PBE0-D3(BJ)//ωB97X-D3(BJ) predicts that the gas-phase ion-pair formation e⁻ + BBr → B⁺ + Br⁻ + e⁻ (remark: not checked against measurements) has a reaction threshold energy from thermochemistry at 0 K of 9.79 eV.
GGA-PBEsol predicts that the hcp Ru(0001) / C49 HfSi2(001) junction (listed bottom to top, common cell with 17:4 surface unit cells, peak strain 1.8%, successive crystals' close-packed directions rotated 11°) (remark: the same calculation in r2SCAN missed its lab check; an idealized interface) has an adhesion work of HfSi$_2$ atop Ru of 3.92 J m⁻².
r2SCAN on r2SCAN+rVV10 geometries gives the reaction Si-C + H2 → Si-H + H-C of one molecule with one Si-C bond in amorphous silicon oxycarbide with 9% C and no H (modelled as Si42C10O64) (at one 2.05 Å bond picked for a low transition state, with the attacked Si bonded to 2 O and 2 C, and the leaving C to 4 Si at angles of 100°, 101° and 113° to the bond) (remark: barely checked against measurements; the glass is a bond-switching model; other bonds change too; probably about 0.2 eV too low, to judge by coupled cluster on molecules) an energy of the transition state with respect to the separated reactants (free molecule and glass) of 1.55 eV and a reaction barrier measured from the molecule's most stable state beside the bond of 1.58 eV.
r2SCAN-D4//PBE0-D3(BJ) predicts that the gas-phase reaction SiH3(nBu) → SiH3 + nBu has a bond dissociation energy at 298 K (as an enthalpy) of 323.1 kJ/mol.
LDA predicts that polar orthorhombic (Pca21) ZrO2 with Y on 6.25% of the cation sites and compensating vacancies on 1.56% of the O sites ((001) film at +3% biaxial strain, one quasi-random Zr30Y2O63 cell, uniform polarization reversal with oxygen crossing the cation planes, through Pbcm) (remark: the same calculation in r2SCAN+rVV10 missed its lab check; real films switch at far lower fields) has an intrinsic switching field from the maximum slope of the energy path, forward of 14.1 MV/cm and an intrinsic E$_c$ from the steepest slope of the path (backward) of 13.3 MV/cm.
r2SCAN on HSE06 geometries predicts that As$_{\mathrm{N}}$ in beta-silicon nitride (charge -3, spin 1/2, on the N site with 3 Si at a mean 1.74 Å, about C1 symmetry, nucleus: As with 2 Si at 2.28 to 2.33 Å, part of the defect and with the most spin) (remark: this charge is never the stable one) has a quadrupole coupling constant e²qQ/h of ⁷⁵As of -86.9 MHz and a Voronoi spin population of the atom of 0.236 electrons.
GGA-PBEsol predicts that the band of the skeletal bend at Hf bonded to five F and O (mixed with the skeletal bend at Hf bonded to two F and four O; 2 modes per cell) on F-covered amorphous HfO$_2$ (6.7 F nm⁻²) (simulation cell of 1.2 nm²) (remark: not checked against measurements; one small patch, and a learned potential made the glass; less sure, as it couples to atoms that were held; rough, from few k-points) has a per-cell infrared absorption intensity summed over x and y in the surface plane of 60 km/mol.
r²SCAN predicts that F_O in a-InGaZnO$_4$ (threefold O site in the pristine host with Ga at 1.83 Å and Zn at 1.93 and 1.96 Å, E$_F$ = E$_C$, ½F$_2$ and ½O$_2$ as references) (remark: a learned potential made the glass; not checked against measurements; one site in one model; the ion has left its site, so it's more like an interstitial near a neutral vacancy) has an energy required to form the defect in charge state -1 of 0.74 eV.
r²SCAN gives near-interface V_O, monoclinic HfO$_2$(001) on amorphous SiO$_2$ (m-HfO$_2$, 1.7 Å from interface 2, 3×Hf coordination) (remark: one site in one model; not converged with the cell's size; the same calculation in HSE06 missed its lab check) a (+2/+1) charge transition level above the VBM of monoclinic HfO$_2$ of 3.36 eV.
HSE gives trigonal NiCuSb$_2$ (P-3m1) (crystal structure from r2SCAN) a ballistic-limit conductance per cross-sectional area, current crossing the (0001) plane of 0.531 ×10¹⁵ S/m², a ballistic-limit conductance per cross-sectional area, current crossing the (10-10) plane of 0.680 ×10¹⁵ S/m², a ballistic-limit conductance per cross-sectional area, current crossing the (11-20) plane of 0.690 ×10¹⁵ S/m² and a ballistic-limit conductance per cross-sectional area, current crossing the (10-11) plane of 0.624 ×10¹⁵ S/m².
LAK on r2SCAN geometries predicts that an O atom (bonded to 2 In and 2 Zn; 2.68 Å from the defect) at an O vacancy holding two H (charge +2; as one H on metal and a hydroxyl; the missing O was bonded to 1 In and 3 Zn; nearest metals In at 2.0 Å, Zn at 2.1 Å, Zn at 2.3 Å, Zn at 2.8 Å and Zn at 3.1 Å) in amorphous In-Ga-Zn-O (In:Ga:Zn = 3:1:1) (remark: such values missed their lab check; a learned potential made the glass) has an oxygen-17 quadrupolar coupling C_Q of 4.83 MHz.
scalar-relativistic LDA gives a pair of neutral Ar and Sn atoms in vacuum (lowest state found, E(AB) − E(A) − E(B)) (remark: not checked against measurements) an interaction energy at a separation of 1.2 Å of 69.30 eV, an interaction energy at a separation of 1.3 Å of 47.58 eV, an interaction energy at a separation of 1.4 Å of 32.48 eV, an interaction energy at a separation of 1.5 Å of 22.04 eV, an interaction energy at a separation of 1.6 Å of 14.89 eV and an interaction energy at a separation of 1.8 Å of 6.675 eV.
r²SCAN predicts that Li$_{\mathrm{Ga}}$-H$_{\mathrm{i}}$ in beta-gallium(III) oxide (charge -1, at a 4-fold site of Ga, Cs symmetry, local vibrational mode: the 2nd highest of 2, a bend or wag of H across its bond to O) (remark: may lie within the host's longitudinal optical band) has a kinetic energy distribution (KED) fraction for the H atom in the defect of 0.61, a fraction of the mode's kinetic energy on an O atom 1.81 Å from the defect's Li (larger fraction of 2 such atoms) of 0.09, a fraction of the mode's kinetic energy on an O atom 1.81 Å from the defect's Li (smaller fraction of 2 such atoms) of 0.06, a kinetic energy distribution (KED) fraction for the Li atom in the defect of 0.05 and a mode KE fraction on one nearby O of 0.02.
rev-vdW-DF2 gives rhenium cluster (n = 5) on a bare alpha-phase Al$_2$O$_3$(0001) substrate (no reaction with the surface) (remark: the same calculation in r2SCAN+rVV10 missed its lab check; the flat form isn't level) an energy of the heaped or upright form less the flat-lying form of -0.63 eV.
rev-vdW-DF2 predicts that the Langmuir–Hinshelwood step MoO$_2$Cl$_2$* + AlH$_3$* → AlH$_3$Cl* + MoO$_2$Cl* on Mo(110) (remark: this method missed its lab check; only an estimate, as no saddle converged) has an E$_a$ relative to separately adsorbed reactants of 1.51 eV.
r2SCAN+rVV10 predicts that one triplet O2 molecule in SiO$_2$ (amorphous, Si:OH = 6:1, model formula Si$_{36}$O$_{75}$H$_6$) (at the bottleneck of one simulation cell, centered 0.63 Å from the nearest atom of the unperturbed glass, shortest guest–host contact O···H 1.97 Å) (remark: the glass is a bond-switching model; the search can miss sites where the gas takes an electron or reacts) has a length of the diffusive jump over the energy barrier of 6.0 angstrom, a max. net displacement of a matrix atom in the diffusion jump of 1.7 angstrom, a barrier height of that single hop above the higher of its two minima, at coarser numerical settings of 0.74 eV and an E$_{TS}$ − E(deeper site) for that single hop at coarser settings of 0.96 eV.
r²SCAN gives Nb_W at the unstable stacking fault along the 1/2[11-1] slip path on (112) in cubic tungsten (Im-3m) a Bader charge on Nb at the site closest to the fault plane of 0.79 e, a d$_{min}$(Nb–X) at the site nearest the fault plane, X = any neighboring atom of 2.746 angstrom, a Q$_{Bader}$(Nb), far from the fault of 0.84 e, a distance between Nb and its closest neighboring atom, far from the fault of 2.76 angstrom and a relaxation volume Ω$_{rel}$ in the bulk-like region distant from the fault of 1.7 Å3.
HSE06-D3//r2SCAN+rVV10 gives CO adsorbed on amorphous SiO$_2$ (OSiMe3: 2.1 nm⁻², OH: 2.1 nm⁻²) (molecularly adsorbed at 0.69 per nm²) (remark: not checked against measurements; one small patch, and a learned potential made the glass; the surface is metastable, as it has a lower form; at best metastable, as a reacted form is lower in r2SCAN+rVV10) an adsorption energy, defined as E(adsorbate/surface) − E(surface) − E(free adsorbate) of -0.22 eV.
GGA-PBEsol gives perovskite SrTiO3 with 3 Ba for Sr in 4 formula units (lowest arrangement found, (111) film at -2% biaxial strain, space group Pm, pseudocubic axes a ≤ b ≤ c) (remark: the same calculation in PBEsol on the r2SCAN+rVV10 structure missed its lab check; for one orientation of the dopants) an ε$_∞$ along a of 6.29, an ion-clamped dielectric constant along b of 6.26 and an electronic (ion-clamped) permittivity along c of 6.26.
r2SCAN+rVV10 gives one He atom in porous OSG (SiCOH) with CH3/Si = 2/3 (Si$_{27}$C$_{18}$O$_{45}$H$_{54}$ cell) (transition state with closest guest–host pair He···H at 2.72 Å, in one cell's bottleneck centred 2.62 Å from the nearest atom of the glass without the guest) (remark: the glass is a bond-switching model) a net charge on the He atom by Bader partitioning of -0.01 e, a maximum atomic displacement of the glass of 0.10 angstrom and an energy cost of deforming the glass of 0.00 eV.
scalar-relativistic LDA predicts that a pair of neutral S and Sn atoms in vacuum (lowest state found, E(AB) − E(A) − E(B)) (remark: not checked against measurements) has an interaction energy at a separation of 0.25 Å of 8440.4 eV, an interaction energy at a separation of 0.3 Å of 5629.9 eV, an interaction energy at a separation of 0.35 Å of 3872.1 eV, an interaction energy at a separation of 0.4 Å of 2714.6 eV, an interaction energy at a separation of 0.45 Å of 1960.3 eV and an interaction energy at a separation of 0.5 Å of 1455.2 eV.
r2SCAN molecular dynamics predicts that one impact of a neutral 25 eV Ar atom on (100)-oriented Si slab with a 2×1 reconstruction and every dimer atom singly terminated by F (incident along the normal, on a line that passes 1.28 Å from F 1.5 Å above the top and 1.26 Å from Si at the top, slab at 0 K, depths below the host's highest atom, negative above it) (remark: one trajectory, not a mean) has a substrate kinetic energy E$_k$ at 1.2 fs of 0.00 eV, a substrate kinetic energy E$_k$ at 7.1 fs of 0.00 eV, a substrate kinetic energy E$_k$ at 13.1 fs of 0.03 eV, a substrate kinetic energy E$_k$ at 19.3 fs of 0.96 eV, a substrate kinetic energy E$_k$ at 20.6 fs of 1.55 eV and a substrate kinetic energy E$_k$ at 26.2 fs of 5.03 eV.
HSE06 on r2SCAN geometries predicts that SiGe (space group F-43m) doped with 7.3×10²⁰ cm⁻³ N occupying 3.12% of the Si sublattice (ordered alloy, periodically repeated neutral dopants, lattice constants fixed at the undoped r2SCAN values, no SOC) (remark: not checked against measurements) has a theoretical in-gap impurity band centroid above the valence band edge of 0.66 eV, a theoretical lower edge of the in-gap impurity band relative to the VBM of 0.13 eV, a theoretical high-energy edge of the impurity band in the forbidden gap, measured from the top of the valence band of 0.85 eV, a fractional occupancy f of the in-gap impurity band of 50 %, a weight of the in-gap impurity states on the N site of 13 % and a proportion of the impurity-induced gap states on the nitrogen atom's nearest neighbours of 35 %.
PW6B95-D3(BJ)//ωB97X-D3(BJ) predicts that the reactant complex of the gas-phase reaction Mo(MeCp)(CO)(NO) + cyclo[NHSiH2NHSiH2] → MoH(cyclo[NSiH2NHSiH2])(MeCp)(CO)(NO) (singlet; second reactant: a molecular model of a silazane ring of two Si; surface modeled: silicon nitride) (remark: not checked against measurements; a structure keeps a stray imaginary mode) has an enthalpy change from the free reactants at 298 K of -163.4 kJ/mol.